DFT results

At the PBE level, ZrTi2TaN4 (P4mm) shows a density of states within about 0.2 eV of the Fermi level of 0.416 states/eV per atom.

According to optB88-vdW, LuAl3 (Pm-3m, #221) (on the lattice of ScAl3) has a density of states within about 0.2 eV of the Fermi level of 0.303 states/eV per atom and a mean Fermi velocity of 7.861 10⁵ m/s.

According to PBEsol, C49 HfSi2 (Cmcm) has a density of states within about 0.2 eV of the Fermi level of 0.239 states/eV per atom, a shear modulus (Hill average) of 102.0 GPa, a Young's modulus (Hill average) of 246.7 GPa, a Poisson's ratio (Hill average) of 0.210, a longitudinal speed of sound in a polycrystal of 5.827 km/s and a transverse speed of sound in a polycrystal of 3.532 km/s.

At the LDA level, L12 ScAl3 (Pm-3m, #221) (at 5 GPa) shows a density of states within about 0.2 eV of the Fermi level of 0.279 states/eV per atom and a mean Fermi velocity of 8.128 10⁵ m/s.

According to PBEsol, ScP2 (P6/mmm, #191) has a density of states within about 0.2 eV of the Fermi level of 0.479 states/eV per atom, a mean Fermi velocity of 8.129 10⁵ m/s, a Drude plasma energy (mean over directions) of 7.621 eV, a Drude plasma energy (in the basal plane) of 8.520 eV, a Drude plasma energy (along c) of 5.391 eV and a resistivity times mean free path, ρλ (mean over directions) of 7.659 10⁻¹⁶ Ω m².

At the r²SCAN level, D022 TiAl3 (I4/mmm) (at 9 GPa) shows a density of states within about 0.2 eV of the Fermi level of 0.382 states/eV per atom and a mean Fermi velocity of 5.140 10⁵ m/s.

At the RPBE level, TiTaN (P3m1) shows a density of states within about 0.2 eV of the Fermi level of 0.281 states/eV per atom and a mean Fermi velocity of 3.748 10⁵ m/s.

According to optB88-vdW, B2 YRh (Pm-3m) (remark: doubtful) has a density of states within about 0.2 eV of the Fermi level of 0.374 states/eV per atom and a mean Fermi velocity of 3.489 10⁵ m/s.